## a single Ru adatom on Ru(0001) with W in a quarter of its top layer
PBEsol results
remark: not checked against measurements; the added element's arrangement is assumed
Ea for hopping along the fast-diffusion direction: 0.638 eV

## a single Cu adatom on one layer of pseudomorphic Co on Cu(111)
PBEsol results
remark: not checked against measurements; the added element's arrangement is assumed
Ea for hopping along the fast-diffusion direction: 0.056 eV

## isolated Ru adatom on Mo(110) with 25% Co in the top layer
r2SCAN+rVV10 results
remark: not checked against measurements; the added element's arrangement is assumed
Ea for hopping along the fast-diffusion direction: 0.686 eV
adatom–substrate atom exchange barrier: 1.370 eV

## a single Cu adatom on W(110) with Si in a quarter of its top layer
r2SCAN+rVV10 results
remark: not checked against measurements; the added element's arrangement is assumed
Ea for hopping along the fast-diffusion direction: 0.455 eV
adatom–substrate atom exchange barrier: 0.535 eV

## a single Ru adatom on two layers of pseudomorphic Mo on Ta(110)
RPBE results
remark: not checked against measurements; the added element's arrangement is assumed
Ea for hopping along the fast-diffusion direction: 0.601 eV

## isolated Cu adatom on Co(0001) under 3% biaxial tensile strain
r2SCAN+rVV10 results
remark: not checked against measurements
Ea for hopping along the fast-diffusion direction: 0.074 eV